DFT results

Within r2SCAN+rVV10, monoclinic HgSbP (#5) is found to have a magnetic moment per atom of 0.00 μ_B/atom.
Within r2SCANh, ZnHfN2 (P3m1) is found to have a magnetic moment per atom of 0.00 μ_B/atom.
beta-tin was studied in r²SCAN, where its magnetic moment per atom equals 0.00 μ_B/atom.
Within revTPSS, tetragonal UAlGe2 (#123) is found to have a magnetic moment per atom of 0.00 μ_B/atom.
CuSbAs2 (I-42d) was studied in r²SCAN, where its magnetic moment per atom equals 0.00 μ_B/atom.
orthorhombic BaIrGa3 (#74) was studied in r²SCAN, where its magnetic moment per atom equals 0.00 μ_B/atom.
SrGa2N2 (R-3m) was studied in r²SCAN, where its magnetic moment per atom equals 0.00 μ_B/atom.
Within r2SCAN+rVV10, rhombohedral Hg2TeS (#160) is found to have a magnetic moment per atom of 0.00 μ_B/atom.
orthorhombic indium vanadate (#63) was studied in HSE06+D3, where its magnetic moment per atom equals 0.00 μ_B/atom.
rhombohedral potassium hexafluoroosmate(V) (#148) was studied in r²SCAN, where its magnetic moment per atom equals 0.00 μ_B/atom.
Ba3Sn4Bi (I4/mcm) was studied in r2SCAN+rVV10, where its magnetic moment per atom equals 0.00 μ_B/atom.
orthorhombic Nb6AlC4 (#63) was studied in r²SCAN, where its magnetic moment per atom equals 0.00 μ_B/atom.